{"compound": "rock-salt MgSe", "space_group": "Fm-3m", "method": "an optimally tuned hybrid (PBE-based, with a spin-orbit correction)", "calculated excess of the least direct gap over the band gap, by the optimally tuned hybrid [eV]": 0.97}
{"compound": "Cu3ScSe3", "space_group": "R-3", "method": "an optimally tuned hybrid (PBE-based, with a spin-orbit correction)", "calculated excess of the least direct gap over the band gap, by the optimally tuned hybrid [eV]": 0.14}
{"compound": "La2Si3O9", "space_group": "#176", "method": "an optimally tuned hybrid (PBE-based, with a spin-orbit correction)", "calculated excess of the least direct gap over the band gap, by the optimally tuned hybrid [eV]": 0.24}
{"compound": "Bi2Se3O10", "space_group": "#15", "method": "an optimally tuned hybrid (PBE-based, with a spin-orbit correction)", "calculated excess of the least direct gap over the band gap, by the optimally tuned hybrid [eV]": 0.11}
{"compound": "CdBeGe2As4", "space_group": "#82", "method": "an optimally tuned hybrid (PBE-based, with a spin-orbit correction)", "calculated excess of the least direct gap over the band gap, by the optimally tuned hybrid [eV]": 0.09}
{"compound": "PbTi(BO3)2", "space_group": "R-3", "method": "an optimally tuned hybrid (PBE-based, with a spin-orbit correction)", "calculated excess of the least direct gap over the band gap, by the optimally tuned hybrid [eV]": 0.20}
{"compound": "In2TeS", "space_group": "P3m1", "method": "an optimally tuned hybrid (PBE-based, with a spin-orbit correction)", "calculated excess of the least direct gap over the band gap, by the optimally tuned hybrid [eV]": 0.88}
{"compound": "danburite (CaSi2B2O8)", "method": "an optimally tuned hybrid (PBE-based)", "calculated excess of the least direct gap over the band gap, by the optimally tuned hybrid [eV]": 0.00, "tuned share of exact exchange at short range [%]": 37.0, "spread of the Wannier function that it's tuned on [Å²]": 0.81}
{"compound": "Ag2Ba2Se3", "space_group": "#166", "method": "an optimally tuned hybrid (PBE-based, with a spin-orbit correction)", "calculated excess of the least direct gap over the band gap, by the optimally tuned hybrid [eV]": 0.00}
{"compound": "La2Te4O11", "space_group": "#15", "method": "an optimally tuned hybrid (PBE-based, with a spin-orbit correction)", "calculated excess of the least direct gap over the band gap, by the optimally tuned hybrid [eV]": 0.17}
{"compound": "RuSbS", "space_group": "P21/c", "method": "an optimally tuned hybrid (PBE-based, with a spin-orbit correction)", "calculated excess of the least direct gap over the band gap, by the optimally tuned hybrid [eV]": 0.02}
{"compound": "Rb2Be2Si2O7", "space_group": "Pnn2", "method": "an optimally tuned hybrid (PBE-based, with a spin-orbit correction)", "calculated excess of the least direct gap over the band gap, by the optimally tuned hybrid [eV]": 0.00}
{"compound": "Cu2BeSnS4", "space_group": "I-4", "method": "an optimally tuned hybrid (PBE-based, with a spin-orbit correction)", "calculated excess of the least direct gap over the band gap, by the optimally tuned hybrid [eV]": 0.00}
{"compound": "elpasolite Cs2NaYF6", "space_group": "Fm-3m", "method": "an optimally tuned hybrid (PBE-based, with a spin-orbit correction)", "calculated excess of the least direct gap over the band gap, by the optimally tuned hybrid [eV]": 0.00}
{"compound": "KTiIO6", "space_group": "P312", "method": "an optimally tuned hybrid (PBE-based, with a spin-orbit correction)", "calculated excess of the least direct gap over the band gap, by the optimally tuned hybrid [eV]": 0.22}
{"compound": "Mo2CuTmO8", "space_group": "#13", "method": "an optimally tuned hybrid (PBE-based)", "remark": "4f levels left out", "calculated excess of the least direct gap over the band gap, by the optimally tuned hybrid [eV]": 0.25, "tuned share of exact exchange at short range [%]": 21.1, "spread of the Wannier function that it's tuned on [Å²]": 4.01}
{"compound": "CaAs2O6", "space_group": "P-31m", "method": "an optimally tuned hybrid (PBE-based, with a spin-orbit correction)", "calculated excess of the least direct gap over the band gap, by the optimally tuned hybrid [eV]": 0.30}
{"compound": "ZnCu2SiSe2S2", "space_group": "#5", "method": "an optimally tuned hybrid (PBE-based, with a spin-orbit correction)", "calculated excess of the least direct gap over the band gap, by the optimally tuned hybrid [eV]": 0.00}
{"compound": "HoP5", "space_group": "#11", "method": "an optimally tuned hybrid (PBE-based)", "remark": "4f levels left out", "calculated excess of the least direct gap over the band gap, by the optimally tuned hybrid [eV]": 0.67, "tuned share of exact exchange at short range [%]": 18.1, "spread of the Wannier function that it's tuned on [Å²]": 2.33}
{"compound": "SrO3", "space_group": "#41", "method": "an optimally tuned hybrid (PBE-based, with a spin-orbit correction)", "calculated excess of the least direct gap over the band gap, by the optimally tuned hybrid [eV]": 0.00}
{"compound": "Al5Sb3Te3", "space_group": "Pmm2", "method": "an optimally tuned hybrid (PBE-based, with a spin-orbit correction)", "calculated excess of the least direct gap over the band gap, by the optimally tuned hybrid [eV]": 0.09}
{"compound": "TiN4O12", "space_group": "#14", "method": "an optimally tuned hybrid (PBE-based)", "calculated excess of the least direct gap over the band gap, by the optimally tuned hybrid [eV]": 0.04, "tuned share of exact exchange at short range [%]": 33.4, "spread of the Wannier function that it's tuned on [Å²]": 1.45}
{"compound": "Nd2BaS4", "space_group": "#62", "method": "an optimally tuned hybrid (PBE-based)", "remark": "4f levels left out", "calculated excess of the least direct gap over the band gap, by the optimally tuned hybrid [eV]": 0.00, "tuned share of exact exchange at short range [%]": 32.2, "spread of the Wannier function that it's tuned on [Å²]": 2.61}
{"compound": "CdSiN2", "space_group": "#33", "method": "an optimally tuned hybrid (PBE-based, with a spin-orbit correction)", "calculated excess of the least direct gap over the band gap, by the optimally tuned hybrid [eV]": 0.54}